{"compound": "rock-salt tin telluride", "space_group": "Fm3̄m", "system": "tungsten replacing tin (WSn), 1 in 16", "method": "DFT (LDA)", "remark": "doubtful: it includes the strain energy of another functional's geometry", "substitution energy [eV]": 3.85}
{"compound": "YMnCo4", "space_group": "F-43m", "system": "Re substituting for Mn, 1 in 4", "method": "MS0", "remark": "doubtful: it includes the strain energy of another functional's geometry", "substitution energy [eV]": 1.31}
{"compound": "monoclinic Cd₂HgTe₃", "space_group": "Cm", "system": "neutral vacant tellurium site (VTe) (site 1 of 6), 36-atom cell, from the pure elements", "method": "PET-MAD-S 1.6 (machine-learned potential)", "formation energy [eV]": 2.83}
{"compound": "orthorhombic O₅RuW", "space_group": "Amm2", "method": "DFT-PBEsol", "formation energy [eV per atom]": -1.62}
{"compound": "tetragonal IrSi₂Y₂ (100) surface", "space_group": "P4/mbm", "system": "9.7 Å film", "method": "DFT (r2SCAN)", "calculated band gap [eV]": 0.00}
{"compound": "La₃NiPt₂Sn₃", "system": "(10-10) film, about 13 Å thick (on the ordered crystal's own axes), with Y for the outermost La", "method": "DFT-PBEsol", "mean distance to the nearest neighbour [Å]": 2.823, "height between the outermost atoms [Å]": 11.23, "distance from a replaced site to the nearest atom of the rest of the film [Å]": 2.850}
{"compound": "tetragonal niobium disulfide", "space_group": "P4₂/mnm", "method": "MS2", "density of states within about 0.4 eV of the Fermi level [states/eV per atom]": 0.550}
{"compound": "tetragonal Br₂Cl₄Cs₂Ir", "space_group": "I4/mmm", "method": "DFT (LDA)", "density of states within about 0.4 eV of the Fermi level [states/eV per atom]": 0.806, "spin polarisation near the Fermi level [%]": -9.38, "largest spin moment on one atom [μB]": 0.301}
{"compound": "monoclinic Br₂Cl₄Cs₂Hf (110) surface", "space_group": "C2/m", "system": "12.7 Å film", "method": "DFT (LDA)", "remark": "doubtful: it includes the strain energy of another functional's geometry", "surface energy [J/m²]": 0.14}
{"compound": "trigonal C₂N₄NbTi₅", "space_group": "P3m1", "system": "neutral vacant carbon site (VC) (site 1 of 2), 48-atom cell", "method": "DFT (r2SCAN)", "remark": "doubtful: the cells may differ in a second way, such as a distortion that only some of them made, so their differences needn't come from the stated change", "density of states within about 0.4 eV of the Fermi level [states/eV per atom]": 0.354}
{"compound": "rhombohedral lead metastannate (112̄0) surface", "space_group": "R3̄", "system": "5.5 Å film", "method": "DFT (LDA)", "electron affinity [eV]": 3.76}
{"compound": "Sc3Ru2PdIn3", "space_group": "P-62m", "system": "(10-10) surface, 13.2 Å film", "method": "DFT-PBEsol", "surface energy [J/m²]": 1.48}